Computed values

HSE06 predicts that substitutional Co on the Mg site (CoMg) in magnesium oxide MgO (space group Fm-3m, #225) has a Co–O nearest-neighbour bond length for charge -1 of 2.21 angstrom and a Co off-site displacement, q = -1 of 0.00 angstrom.

HSE06 gives a Co interstitial defect (Co_i) in zirconium oxide ZrO2 (space group Pca2_1, #29) a Co–O nearest-neighbour bond length for charge +4 of 1.81 angstrom, a Co–O nearest-neighbour bond length for charge +3 of 1.85 angstrom, a Co–O nearest-neighbour bond length for charge +2 of 1.90 angstrom, a Co–O nearest-neighbour bond length for charge +1 of 1.94 angstrom, a Co–O nearest-neighbour bond length for charge 0 of 1.93 angstrom and a Co–O nearest-neighbour bond length for charge -1 of 1.88 angstrom.

HSE06 predicts that a Co interstitial defect (Co_i) in β-Ga2O3 (space group C2/m, #12) has a Co–O nearest-neighbour bond length for charge +4 of 1.85 angstrom, a Co–O nearest-neighbour bond length for charge +3 of 1.82 angstrom, a Co–O nearest-neighbour bond length for charge +2 of 1.84 angstrom and a Co–O nearest-neighbour bond length for charge +1 of 1.84 angstrom.

r2SCAN gives Co on Be's site in wurtzite BeO (space group P63mc) (remark: this charge state isn't settled) a Co–O nearest-neighbour bond length for charge +2 of 1.77 angstrom and a Co off-site displacement, q = +2 of 0.29 angstrom.